First-principles data

compound, system, method, remark, gallium-71 quadrupolar coupling C_Q [MHz]
am-InGaZnO4, "Ga atom (bonded to 4 O; 3.65 Å from the defect) at interstitial H (charge -1; as a hydroxyl; nearest metals Ga at 2.5 Å, Zn at 2.7 Å, In at 3.0 Å, In at 3.2 Å and Zn at 3.6 Å)", HSE06 on r2SCAN geometries, "such values missed their lab check; a learned potential made the glass; metals trap two of the electrons, and in HSE06 such forms are almost never as stable as charge +1; includes a lasting rearrangement of the glass", -9.8